DFT-r2SCAN run on YMn4Ga4Al4 (I4/mmm, tetragonal) finished: largest atomic moment = 2.93 μB, magnetisation = 0.63 T, size of the spin polarisation at Fermi level = 27 %, lead of parallel spins over the best other order = 10 meV per magnetic atom